ZrMn2B4 (space group Imm2, #44)
functional: PBEsol+DMFT
largest long-lived d-shell local moment in the paramagnetic state: 2.092 μB
largest instantaneous d-electron local moment: 2.667 μB